{"compound": "CsKAs2P", "space_group": "Fmmm", "system": "S substituting for As, 1 in 12", "method": "r2SCAN0", "remark": "doubtful", "calculated widest gap near the Fermi level [eV]": 1.320}
{"compound": "tin dioxide", "space_group": "I41/amd", "method": "HSE06 hybrid DFT", "mean electron mass [electron masses]": 0.30, "expt.": "SnO2 (P42/mnm): electron mass 0.3 m_e (density-of-states)"}
{"compound": "AuPd5Sr8", "space_group": "I-4", "method": "r2SCAN meta-GGA", "energy of formation [eV per atom]": -0.5}
{"compound": "Mn2YbGe2", "space_group": "I4/mmm", "method": "DFT (PBEsol)", "remark": "doubtful", "density of states within about 0.2 eV of the Fermi level [states/eV per atom]": 1.403}
{"compound": "NaCl-type tin arsenide(110) surface", "system": "16.2 Å film", "method": "DFT (PBEsol)", "work function [eV]": 4.6}
{"compound": "Ta5VMo4", "space_group": "P4/mmm", "method": "SevenNet-0 (machine-learned potential)", "remark": "without LO-TO splitting", "top optical phonon [cm⁻¹]": 186}
{"compound": "BaZrP2", "space_group": "C2/m", "method": "DFT (PBEsol)", "density of states within about 0.4 eV of the Fermi level [states/eV per atom]": 0.236, "shear modulus (Hill average) [GPa]": 44.45, "Young's modulus (Hill average) [GPa]": 111.8, "Poisson's ratio (Hill average)": 0.257, "longitudinal speed of sound in a polycrystal [km/s]": 5.184, "transverse speed of sound in a polycrystal [km/s]": 2.965}
{"compound": "PbCl2F", "space_group": "I4/mmm", "method": "MGGAC", "hole mass (harmonic mean over directions) [m_e]": 0.586}
{"compound": "Zn2AuMg3(110) surface", "space_group": "P4/mmm", "system": "9.3 Å film", "method": "WC", "remark": "doubtful: it includes the strain energy of another functional's geometry", "surface energy [J/m²]": 1.0}
{"compound": "Ga5ZnAg6(010) surface", "space_group": "C2/m", "system": "4.4 Å film", "method": "PET-OMAD-S (machine-learned potential)", "surface energy [J/m²]": 1.0}
{"compound": "rock-salt indium arsenide", "system": "Bi incorporated on the As sublattice (Bi_{As}), 1 in 16", "method": "HSE06 hybrid DFT", "remark": "doubtful", "density of states within about 0.4 eV of the Fermi level [states/eV per atom]": 0.483}
{"compound": "Fe2NiGa", "space_group": "P4/mmm", "system": "neutral Ga vacancy, 32-atom cell, from the pure elements", "method": "DFT (PBEsol)", "defect formation energy [eV]": 3.1}
{"compound": "Pt3Pd5Ru", "space_group": "Imm2", "method": "vdW-DF2", "remark": "doubtful", "net moment [μB per atom]": 0.5}
{"compound": "gahnite (zinc aluminate)", "system": "Ag incorporated on the Al sublattice (Ag_{Al}), 1 in 8", "method": "PBEsol+SOC", "remark": "doubtful: the moment doesn't fit the electron count, so bands are partly filled on this k-mesh", "net spin moment of the cell [μB]": 1.596, "largest spin moment on one atom [μB]": 0.570, "largest orbital moment on one atom, in size [μB]": 0.079}
{"compound": "Y2Pt2Bi", "space_group": "P4/mbm", "system": "(100) surface, 3.9 Å film", "method": "r2SCAN meta-GGA", "work function [eV]": 4.3}
{"compound": "La12PdAuIn4", "space_group": "P-62m", "method": "HISS", "calculated band gap [eV]": 0.0}
{"compound": "GaAl3As3Bi", "space_group": "R3m", "method": "GFN1-xTB (tight binding)", "bulk modulus [GPa]": 49}
{"compound": "NiSbO2", "space_group": "C2221", "method": "HSE06 hybrid DFT", "net moment [μB per atom]": 0.3}
{"compound": "GaY8Ge3Te4", "space_group": "R-3m", "system": "neutral antisite Ge on the Te sublattice (Ge_{Te}) (site 1 of 2), 32-atom cell, from the pure elements", "method": "DFT (PBEsol)", "defect formation energy [eV]": 1.8}
{"compound": "AgPt2Mg6(10-10) surface", "space_group": "P-3m1", "system": "15.9 Å film", "method": "HSE06 hybrid DFT", "calculated band gap [eV]": 0.0}
{"compound": "SrHfIr2Al", "space_group": "I-4m2", "system": "neutral Ir vacancy, 25-atom cell", "method": "r2SCAN meta-GGA", "mean outward shift of the defect site's first shell of neighbours [Å]": 0.090, "largest shift of a host atom [Å]": 0.191}
{"compound": "CuCo4", "space_group": "R-3m", "method": "MS-B86bl", "remark": "doubtful: it includes the strain energy of another functional's geometry", "energy of formation [eV per atom]": 0.0}
{"compound": "Ti2HfO(100) surface", "space_group": "Cmmm", "system": "4.6 Å film", "method": "HSEsol+SOC", "density of states within about 0.2 eV of the Fermi level [states/eV per atom]": 0.325}
{"compound": "Ga2Co3Ge", "space_group": "Cmmm", "system": "neutral missing Co atom (v_{Co}) (next to 6 Co, 4 Ga and 4 Ge), 24-atom cell", "method": "DFT (PBEsol)", "mean outward shift of the defect site's first shell of neighbours [Å]": -0.019, "largest shift of a host atom [Å]": 0.074}
{"compound": "hexagonal perovskite Ru2Ba3NaO9", "system": "Mn incorporated on the Ru sublattice (Mn_{Ru}), 1 in 4", "method": "PBEsol+DMFT", "remark": "not the ground state", "largest lasting moment of a d shell in the paramagnet [μB]": 2.684, "largest instantaneous moment of a d shell [μB]": 2.969}
{"compound": "ordered GeS0.125Se0.25Te0.625", "space_group": "Pm", "system": "Sn incorporated on the Ge sublattice (Sn_{Ge}) (site 8 of 8), 1 in 16", "method": "HSE12s", "calculated widest gap near the Fermi level [eV]": 0.457, "calculated gap between filled and empty levels [eV]": 0.457}
{"compound": "Ta6PdRhPt4", "space_group": "I4/mmm", "method": "DFT (PBEsol)", "calculated band gap [eV]": 0.0}
{"compound": "Fe2CaSiP", "space_group": "I4mm", "system": "neutral missing Ca atom (v_{Ca}), 25-atom cell, from the pure elements", "method": "DFT (PBEsol)", "defect formation energy [eV]": 3.7}
{"compound": "AgAu4Pt(110) surface", "space_group": "Cmc21", "system": "8.4 Å film", "method": "rMS-RPBEl", "work function [eV]": 4.9}
{"compound": "B20 AlPt", "space_group": "P213", "system": "Fe incorporated on the Pt sublattice (Fe_{Pt}), 1 in 16", "method": "DFT (PBEsol)", "lattice constant a [Å]": 4.857, "mean distance from the doped site to its 7 nearest neighbours [Å]": 2.569, "change in volume per atom [%]": -0.666}
{"compound": "PtNi3La2Si2Ge2", "space_group": "I212121", "method": "SevenNet-0 (machine-learned potential)", "shear modulus (Hill average) [GPa]": 31.56, "Young's modulus (Hill average) [GPa]": 86.97, "highest zone-centre vibration of the computed cell [cm⁻¹]": 307.4, "energy of mixing from La2Ni3PtGe4 and La2Ni3PtSi4 in the P-4m2 structure [meV/atom]": -0.321, "Poisson's ratio (Hill average)": 0.378, "longitudinal speed of sound in a polycrystal [km/s]": 4.442}
{"compound": "Ba2ZrSnO6", "space_group": "Fm-3m", "system": "neutral Li interstitial, 40-atom cell, from the pure elements", "method": "r2SCAN meta-GGA", "defect formation energy [eV]": 3.0}